[transition-state theory on optB88-vdW//r2SCAN+rVV10] a-Al2O3 slab with 7.2 surface OH per nm², GaCl3 adsorbed on a full inhibitor layer of aniline (bound by aniline + OH* → C6H6N* + H2O; 4.5 per nm²), A = 1.11 nm², P = 10 Pa (remark: not checked against measurements; one patch of a glass that a learned potential made; the slab has a lower form; with estimated vibrations): log10 of the equilibrium fractional coverage by the intact molecule, ignoring reactions (250 °C) = -9.5
[transition-state theory on HSE06-D3(BJ)//r2SCAN+rVV10] a-SiO2 slab with 4.1 surface OH per nm², reaction Co(CO)3(NO) → Co(CO)2(NO)* + CO, A = 1.45 nm², P = 10 Pa (remark: r2SCAN+rVV10 missed its lab check on sticking probabilities; its electronic state is in doubt; one patch of a glass that a learned potential made; the slab has a lower form): Arrhenius activation energy of the reaction from the adsorbed state (250 °C) = 1.35 eV, log10 of the rate constant of the reaction from the adsorbed state in s⁻¹ (250 °C) = 1.4, log10 of the reverse rate constant in s⁻¹ (250 °C) = 10.7, log10 of the reaction probability per collision (250 °C) = -10.0